DFT results

Calculations on the reaction N-H* + Ru(EtCp)(dmpd) → N-Ru(EtCp)* + Hdmpd (Ru(EtCp)(dmpd) = (2,4-dimethylpentadienyl)(ethylcyclopentadienyl)ruthenium) at a full inhibitor layer of acetylacetone (enol) (bound by Hacac + NH2* → C5H7O2* + NH3; 3.4 per nm²) on a-Si3N4 slab terminated by NH2 (4.3 nm⁻²) and NH (4.3 nm⁻²) (at a gas pressure of 10 Pa, in a 1.16 nm² simulation cell) with transition-state theory on r2SCAN+rVV10 (remark: not checked against measurements; from a constrained structure, not a true saddle; its edge-sharing tetrahedra may be unusually reactive; one patch of a glass that a learned potential made; other bonds change too; the slab has a lower form; with estimated vibrations) yield an Arrhenius Ea of the reaction from the adsorbed state at 250 °C of 6.08 eV, a log10(ν / s⁻¹) of the reaction out of the adsorbed state at 250 °C of 14.3, a base-10 logarithm of the unimolecular rate constant from the adsorbed state in s⁻¹ at 250 °C of -44.3 and a log10 of the reaction probability per impingement at T = 250 °C of -57.1.

With transition-state theory on rev-vdW-DF2//r2SCAN+rVV10, we obtain for the reaction [C4H9O3P]H* + Hf(NEtMe)4 → [C4H9O3P]Hf(NEtMe)3* + HNEtMe (Hf(NEtMe)4 = tetrakis(ethylmethylamido)hafnium) at a full inhibitor layer of butylphosphonic acid (bound by BuPO3H2 + OH* → PC4H10O3* + H2O; 3.4 per nm²) on amorphous SiO2 with 4.1 OH per nm² (1.45 nm² cell, gas at 10 Pa) (remark: not checked against measurements; from a constrained structure, not a true saddle; one patch of a glass that a learned potential made; the slab has a lower form; the top may be a constrained point on the way into the layer; with estimated vibrations) an Arrhenius Ea of the reaction from the adsorbed state at 250 °C of 1.00 eV, a base-10 logarithm of the unimolecular rate constant from the adsorbed state in s⁻¹ at 250 °C of -0.5 and a log10 of the reaction probability per impingement at T = 250 °C of -13.4.

Calculations on the reaction Ru(chd)(CO)3 → C9H7O3Ru* + H* (by C-H scission; Ru(chd)(CO)3 = tricarbonyl(1,3-cyclohexadiene)ruthenium) at a full inhibitor layer of butanethiol (bound by BuSH → C4H9S* + ½ H2; 5.7 per nm²), less one molecule per cell, on pristine Ru(0001) (at a gas pressure of 10 Pa, in a 1.57 nm² simulation cell) with transition-state theory on r2SCAN+rVV10 (remark: not checked against measurements; an unconfirmed saddle; with estimated vibrations) yield an Arrhenius Ea of the reaction from the adsorbed state at 250 °C of 1.15 eV, a log10(ν / s⁻¹) of the reaction out of the adsorbed state at 250 °C of 10.2, a base-10 logarithm of the unimolecular rate constant from the adsorbed state in s⁻¹ at 250 °C of -0.8 and a log10 of the reaction probability per impingement at T = 250 °C of -15.3.

With transition-state theory on r2SCAN+rVV10, we obtain for the reaction benzotriazole → C6H4N3* + H* (by C-H scission) on pristine W(110) (at a gas pressure of 10 Pa, in a 1.13 nm² simulation cell) (remark: this method missed its lab check on sticking probabilities; with estimated vibrations) an Arrhenius Ea of the reaction from the adsorbed state at 250 °C of 0.62 eV, a log10(ν / s⁻¹) of the reaction out of the adsorbed state at 250 °C of 13.3, a base-10 logarithm of the unimolecular rate constant from the adsorbed state in s⁻¹ at 250 °C of 7.3, a lg(k_rev/s⁻¹), T = 250 °C of 2.3 and a log10 of the reaction probability per impingement at T = 250 °C of 0.0.

With transition-state theory on HSE06-D3(BJ)//r2SCAN+rVV10, we obtain for the reaction [C2H3O2]* + Mo(cht)(CO)3 → [C2H3O2]Mo(cht)(CO)2* + CO (Mo(cht)(CO)3 = tricarbonyl(cycloheptatriene)molybdenum) at a full inhibitor layer of acetic acid (bound by AcOH + OH* → C2H3O2* + H2O; 5.4 per nm²), less one molecule per cell, on a-Al2O3 slab with 7.2 surface OH per nm² (at a gas pressure of 10 Pa, in a 1.11 nm² simulation cell) (remark: not checked against measurements; from a constrained structure, not a true saddle; one patch of a glass that a learned potential made; the reference layer relaxed to a lower form; the slab has a lower form; with estimated vibrations) an Arrhenius Ea of the reaction from the adsorbed state at 250 °C of 1.81 eV, a base-10 logarithm of the unimolecular rate constant from the adsorbed state in s⁻¹ at 250 °C of -5.6, a lg(k_rev/s⁻¹), T = 250 °C of 6.0 and a log10 of the reaction probability per impingement at T = 250 °C of -15.8.

Calculations on the reaction [C4H10O3P]H* + HfCp(NMe2)3 → [C4H10O3P]Hf(C5H5)(NMe2)2* + HNMe2 (HfCp(NMe2)3 = (cyclopentadienyl)tris(dimethylamido)hafnium) at a full inhibitor layer of butylphosphonic acid (bound by BuPO3H2 + OH* → PC4H10O3* + H2O; 3.3 per nm²) on a-HfO2 slab with 6.7 surface OH per nm² (at a gas pressure of 10 Pa, in a 1.19 nm² simulation cell) with transition-state theory on HSE06-D3(BJ)//r2SCAN+rVV10 (remark: not checked against measurements; from a constrained structure, not a true saddle; one patch of a glass that a learned potential made; the top may be a constrained point on the way into the layer; with estimated vibrations) yield an Arrhenius Ea of the reaction from the adsorbed state at 250 °C of 0.18 eV, a base-10 logarithm of the unimolecular rate constant from the adsorbed state in s⁻¹ at 250 °C of 6.3, a lg(k_rev/s⁻¹), T = 250 °C of 12.6 and a log10 of the reaction probability per impingement at T = 250 °C of -5.2.

Calculations on the reaction Mo(NMe2)4 → C8H23MoN4* + H* (by C-H scission, on the surface's metal atoms; Mo(NMe2)4 = tetrakis(dimethylamido)molybdenum) at a full inhibitor layer of acetic acid (bound by AcOH → C2H3O2* + ½ H2; 5.6 per nm²) on TiN(100) (clean surface) (at a gas pressure of 10 Pa, in a 1.78 nm² simulation cell) with transition-state theory on rev-vdW-DF2//r2SCAN+rVV10 (remark: not checked against measurements; from a constrained structure, not a true saddle; its electronic state is in doubt; with estimated vibrations) yield an Arrhenius Ea of the reaction from the adsorbed state at 250 °C of 3.34 eV and a base-10 logarithm of the unimolecular rate constant from the adsorbed state in s⁻¹ at 250 °C of -24.2.

With transition-state theory on r2SCAN+rVV10, we obtain for the reaction [C6H17N2Si]* + Mo(NtBu)2(NMe2)2 → NMe2* + [C6H17N2Si]Mo(NtBu)2(NMe2)* (Mo(NtBu)2(NMe2)2 = bis(tert-butylimido)bis(dimethylamido)molybdenum) at a full inhibitor layer of bis(dimethylamino)dimethylsilane (bound by SiMe2(NMe2)2 → SiC6H17N2* + ½ H2; 2.0 per nm²) on pristine Mo(110) (at a gas pressure of 10 Pa, in a 1.54 nm² simulation cell) (remark: not checked against measurements; a higher saddle may lie on the way; from a constrained structure, not a true saddle; with estimated vibrations) an Arrhenius Ea of the reaction from the adsorbed state at 250 °C of 3.14 eV, a log10(ν / s⁻¹) of the reaction out of the adsorbed state at 250 °C of 9.5, a base-10 logarithm of the unimolecular rate constant from the adsorbed state in s⁻¹ at 250 °C of -20.7, a lg(k_rev/s⁻¹), T = 250 °C of -2.8 and a log10 of the reaction probability per impingement at T = 250 °C of -34.1.